First-principles data

## AlO4Sb (space group Pna21), (111) facet
r2SCAN+rVV10 results
remark: may be polar
surface energy γ: 2.04 J m⁻²

## Ca2Cs7H11 (space group C2/m), (100) facet
r2SCAN+rVV10 results
surface energy γ: 0.27 J m⁻²

## NdBe2BN3H (space group P-62c), (0001) surface
DFT (r2SCAN) results
surface energy γ: 0.97 J m⁻²

## MgIrSn (space group F-43m), (110) surface
DFT (r2SCAN) results
surface energy γ: 1.14 J m⁻²